Q: What does r²SCAN give for Cs2SrV4O12 in P4/mmm?
A: The mean vibrational wavenumber of the Cs sublattice is 63 cm⁻¹, the mean vibrational wavenumber of the Sr sublattice is 123 cm⁻¹, the mean vibrational wavenumber of the V sublattice is 415 cm⁻¹ and the mean vibrational wavenumber of the O sublattice is 409 cm⁻¹.

Task: estimate the r²SCAN result for cerussite (PbCO3) in Pnma.
Answer: α_e 3.57, electron polaron binding energy 141 meV, polaron-renormalized electron effective mass 1.4 mₑ, Frohlich coupling strength for holes 6.04 and average longitudinal optical (LO) phonon energy 38 meV

Task: estimate the r2SCAN+U result for CrIrF6 in R-3, #148.
Answer: vibrational Helmholtz free energy at 50 K 61 meV per atom, vibrational Helmholtz free energy at 100 K 60 meV per atom, vibrational Helmholtz free energy at 200 K 50 meV per atom, vibrational Helmholtz free energy at 298 K 33 meV per atom, vibrational Helmholtz free energy at 600 K -58 meV per atom and vibrational Helmholtz free energy at 1000 K -233 meV per atom

Task: estimate the r²SCAN result for Mg3Sn(CO3)4 in R32 (remark: signs depend on the cell's orientation).
Answer: SHG coefficient d11 2.50 pm/V

Task: estimate the r2SCAN + SOC result for mobile holes (h⁺) in ZnBeSe2 in P-4m2, #115.
Answer: maximum PF/τ at 300 K with a Seebeck coefficient of at least 100 μV/K in magnitude 6.5 ×10¹⁰ W/(m K² s) and maximum PF/τ at 600 K with a Seebeck coefficient of at least 100 μV/K in magnitude 25 ×10¹⁰ W/(m K² s)

Q: What does r²SCAN give for CdGeAsP in Cc?
A: The α_e is 0.069, the electron polaron binding energy is 2.2 meV, the polaron-renormalized electron effective mass is 0.060 mₑ, the Frohlich coupling strength for holes is 0.128, the stabilisation energy of the hole polaron is 4.0 meV and the average longitudinal optical (LO) phonon energy is 32 meV.

Q: What does r2SCAN+U give for wolframite-type MnMoO4 in P2/c (at 600 K)?
A: The frequency at which the normalised accumulated lattice thermal conductivity for 100 nm crystallites reaches 50% is 97 cm⁻¹ and the frequency at which the normalised accumulated lattice thermal conductivity for 100 nm crystallites reaches 90% is 359 cm⁻¹.

Q: What does HSE06 + SOC give for mobile holes (h⁺) in RbAuBr3 in C2/m, #12?
A: The maximum PF/τ at 300 K with a Seebeck coefficient of at least 100 μV/K in magnitude is 13 ×10¹⁰ W/(m K² s).

Q: What does r²SCAN give for Sr2Fe3O3Se2 in Pbam, #55?
A: The square root of the per-axis mean-square displacement (MSD) of Sr at 0 K is 0.042 Å, the square root of the per-axis mean-square displacement (MSD) of Fe at 0 K is 0.047 Å, the square root of the per-axis mean-square displacement (MSD) of O at 0 K is 0.061 Å and the square root of the per-axis mean-square displacement (MSD) of Se at 0 K is 0.041 Å.

Q: What does r²SCAN give for PdSnS in Pca2_1, #29?
A: The mean vibrational wavenumber of the Pd sublattice is 155 cm⁻¹, the mean vibrational wavenumber of the Sn sublattice is 135 cm⁻¹ and the mean vibrational wavenumber of the S sublattice is 261 cm⁻¹.

Q: What does r²SCAN give for Cu6GeMoS8 in P6_3mc, #186 (at 300 K)?
A: The a-axis lattice thermal conductivity of a single 100 nm grain is 2.7 W/(m K), the intragranular κ_lat along the b axis (grain size 100 nm) is 2.7 W/(m K) and the grain-interior phonon thermal conductivity parallel to c at 100 nm grain size is 2.2 W/(m K).

Task: estimate the r2SCAN+rVV10 result for Cu(BF4)2 in C2/m.
Answer: vibrational Helmholtz free energy at 50 K 82 meV per atom, vibrational Helmholtz free energy at 100 K 79 meV per atom, vibrational Helmholtz free energy at 200 K 67 meV per atom, vibrational Helmholtz free energy at 298 K 49 meV per atom, vibrational Helmholtz free energy at 600 K -41 meV per atom and vibrational Helmholtz free energy at 1000 K -213 meV per atom